HSE06 ΔSCF on r2SCAN geometries predicts that an In atom (with a share of the trapped electrons; neighbours O at 2.06, 2.15 and 2.63 Å; nearest metal In at 2.83 Å; 3.51 Å from the defect) at an O vacancy holding one H (charge -1; as H on metal; the missing O was bonded to 2 In, 1 Ga and 1 Zn; nearest metals Ga at 1.8 Å, Zn at 1.9 Å, In at 2.3 Å, In at 3.5 Å and In at 3.6 Å) in amorphous InGaZnO4 (cooled at 270 K/ps) (remark: not checked against measurements; a learned potential made the glass; metals trap two of the electrons, and in HSE06 such forms are almost never as stable as charge +1; includes a lasting rearrangement of the glass; without the cell's charged background, about 0.2 eV higher per unit of positive charge) has a core-electron binding energy shift ΔCEBE of In 3d from the In mean in the defect-free film of 0.05 eV.